First-principles data

Crystal; Symmetry; Method; Remark; Formation energy [eV/atom]; experiment
monoclinic ordered HfTi0.5Zr1.5N2; Cm, #8; LAK; doubtful: it includes the strain energy of another functional's geometry; -1.41; -
alpha-PbO2-type stannic oxide; -; DFT-PBEsol; doubtful: it includes the strain energy of another functional's geometry; -1.80; SnO2 (rutile, P42/mnm): formation enthalpy = -138.8 kcal/mol
orthorhombic Fe5CoNi2; Cmm2, #35; DFT-r2SCAN; doubtful: it includes the strain energy of another functional's geometry; -0.02; -
monoclinic Ti3CN2; C2/m, #12; PET-OMat-S (machine-learned potential); -; -1.51; -
rhombohedral ordered Cd0.5Zn0.5S0.5Se0.5; R3m, #160; DFT-PBEsol; -; -0.65; -
rhombohedral BaAg2Ga; R-3m, #166; optB88-vdW; doubtful: it includes the strain energy of another functional's geometry; -0.28; -
monoclinic Nb3WS3Se4Te; Cm, #8; r2SCAN+rVV10; doubtful: it includes the strain energy of another functional's geometry; -0.92; -
rhombohedral SnSb2Se2Te2; R3m, #160; PET-OMat-S+D3(BJ) (machine-learned potential); -; -0.25; -